First-principles data

Formula	Space group	Theory	Remark	Lowest Γ-point phonon frequency excluding acoustic modes (imaginary reported as negative) [cm⁻¹]
Ca2NiCuSn4	Amm2	DFT-PBEsol	-	26.19
Y2ScCu3	P4/mmm	MACE-MPA-0 (machine-learned potential)	-	72.97
ScFeSi	I4/mmm	DFT (r2SCAN)	-	187.7
MgMoO4	C2/c	rVV10	-	97.70
FeIr4Rh3	C2/m	PET-OMat-S (machine-learned potential)	-	79.64
TiCuB	Cmcm	PET-OMAD-S (machine-learned potential)	-	174.6
InAl2As2Sb	I-4m2	SevenNet-l3i5 (machine-learned potential)	-	58.49
YSc2Sb3	I4/mmm	DFT-PBEsol	-	56.12
Ba3SrCa2	P4/mmm	WC	-	46.64
CaNiPN	P4/nmm	PET-OMat-S (machine-learned potential)	-	152.7
SrRuOsO6	P312	DFT-PBEsol	doubtful	108.2
FeCo4Ni7	P-1	DFT-PBEsol	-	130.2
CrRu2	P63/mmc	PET-OMat-S (machine-learned potential)	-	139.0
MnFe2Al3	P4/mmm	PET-OMat-S (machine-learned potential)	-	165.2
Ga2S2Te	R-3m	DFT (LDA)	-	38.08
Cs4PtO4	I4/m	SevenNet-l3i5 (machine-learned potential)	-	46.54
Y2SnC	R-3m	PET-OMat-S (machine-learned potential)	-	66.12
In2Au2Sn	P-3m1	DFT-PBEsol	-	40.09
ZrNbGa	P4/nmm	SevenNet-l3i5 (machine-learned potential)	-	82.64
Mg2VBr6	C2/m	PET-OMat-S+D3(BJ) (machine-learned potential)	-	62.99
Co2Pt3	I4/mmm	MACE-MPA-0 (machine-learned potential)	-	74.74
Ti2VSi3	Amm2	DFT-PBEsol	-	152.7
Rh7Co2	P-31m	SevenNet-l3i5 (machine-learned potential)	not the ground state	69.83
Y3Fe2B2N3	I4/mmm	PET-OMat-S (machine-learned potential)	-	121.2
SrRuSb2	P4/nmm	PET-OMAD-S (machine-learned potential)	-	-70.81
K4MgCdSn2	P-6m2	PET-MAD-S 1.6 (machine-learned potential)	-	36.81
Rb2NaIrBr6	P-3m1	PET-OMAD-S+D3(BJ) (machine-learned potential)	-	23.61
Ti7Ni6	R-3m	SevenNet-l3i5 (machine-learned potential)	-	61.49
Ca3PtGa3Sn2	P-62m	DFT-PBEsol	-	64.48
BaAgVTe3	P21/m	PET-OMat-S (machine-learned potential)	-	35.91
VNbO4	Pbcn	DFT-PBEsol	-	86.82
FeCo3	P-3m1	MEAM (force field)	-	51.36